| formula | symmetry | case | functional | remark | result |
|---|---|---|---|---|---|
| AgSbTe<sub>2</sub> | #164 | neutral Ag antisite on the Sb site (site 1 of 2), supercell size: 36 atoms | DFT-PBEsol | - | DOS within ~0.4 eV of E<sub>F</sub> 0.454 states/eV per atom |
| Ta2Ir2Au | P4/mbm | Ti substituting for Ta, 8.33% Ti | DFT-r2SCAN | - | DOS within ~0.4 eV of E<sub>F</sub> 0.549 states/eV per atom |
| InGa<sub>2</sub>AsSb<sub>2</sub> | #156 | neutral As antisite on the Ga site (next to 4 Sb), supercell size: 24 atoms | DFT-PBEsol | - | DOS within ~0.4 eV of E<sub>F</sub> 0.177 states/eV per atom |
| Pd<sub>7</sub>Cu<sub>2</sub> | #12 | - | DFT-PBEsol | - | DOS within ~0.4 eV of E<sub>F</sub> 1.288 states/eV per atom; G<sub>H</sub> 59.57 GPa; VRH Young's modulus 162.3 GPa; Poisson's ratio from the Hill-averaged bulk and shear moduli 0.362; v<sub>L</sub> (polycrystal) 4.881 km s⁻¹; v<sub>t</sub> (polycrystal) 2.268 km s⁻¹ |
| Sc3Cu4Sn2 | P31m | Pt substituting for Cu (9-fold site), 1 in 12 | DFT-r2SCAN | - | DOS within ~0.4 eV of E<sub>F</sub> 0.554 states/eV per atom |
| Hf<sub>2</sub>TiSe<sub>2</sub>Te<sub>4</sub> | - | As substitutional on Te (next to 3 Hf) in a sheet, on 1 of 12 sublattice sites | v2-sregTM | - | DOS within ~0.4 eV of E<sub>F</sub> 0.222 states/eV per atom |
| Mn5Si3-type Zr<sub>5</sub>Si<sub>3</sub> | - | Pb substitutional on Si, with 8.33% lead | DFT-PBEsol | - | DOS within ~0.4 eV of E<sub>F</sub> 0.541 states/eV per atom |
| Ba<sub>4</sub>Ru<sub>4</sub>AsP<sub>3</sub> | #107 | - | DFT-PBEsol | - | DOS within ~0.4 eV of E<sub>F</sub> 0.655 states/eV per atom; G<sub>H</sub> 21.15 GPa; VRH Young's modulus 52.95 GPa; maximum zone-centre vibrational frequency of the computational cell 378.5 cm^-1; excess enthalpy over a mechanical mixture of P4/nmm BaRuP and P4/nmm BaRuAs 1.681 meV atom⁻¹; Poisson's ratio from the Hill-averaged bulk and shear moduli 0.252 |
| TiCuAl | #187 | neutral Ti vacancy, supercell size: 36 atoms | DFT-PBEsol | - | DOS within ~0.4 eV of E<sub>F</sub> 0.779 states/eV per atom |
| NbSn<sub>4</sub>S<sub>8</sub>Se<sub>2</sub> | #164 | - | rVV10 | - | DOS within ~0.4 eV of E<sub>F</sub> 0.220 states/eV per atom |
| FeZrAs<sub>2</sub> | #129 | neutral Zr antisite on the Fe site, supercell size: 32 atoms | BEEF-vdW | - | DOS within ~0.4 eV of E<sub>F</sub> 0.656 states/eV per atom |
| VSe5 | Cmcm | - | r2SCAN+D3(BJ) | doubtful: the k-mesh, or the interpolation on it, may be too coarse | DOS within ~0.4 eV of E<sub>F</sub> 0.158 states/eV per atom |
| ScNi2Al3 | P63/mmc | Cu substituting for Ni, 1 in 16 | DFT-r2SCAN | - | DOS within ~0.4 eV of E<sub>F</sub> 0.394 states/eV per atom |
| inverse Heusler Fe2CoSi | F-43m | - | DFT-PBEsol | - | DOS within ~0.4 eV of E<sub>F</sub> 0.582 states/eV per atom; spin polarization P close to the Fermi level 8.41 %; largest atomic spin magnetic moment 2.615 Bohr magnetons |
| FeNi2 | P-3m1 | neutral Fe-on-Ni antisite, 27-atom cell | r2SCAN+rVV10 | - | DOS within ~0.4 eV of E<sub>F</sub> 0.829 states/eV per atom; spin polarization P close to the Fermi level -66.78 %; total spin magnetic moment of the cell 40.53 Bohr magnetons; largest atomic spin magnetic moment 3.093 Bohr magnetons |
| YSc3Ni4 | R-3m | neutral Y vacancy, 32-atom cell | HISS | - | DOS within ~0.4 eV of E<sub>F</sub> 0.492 states/eV per atom |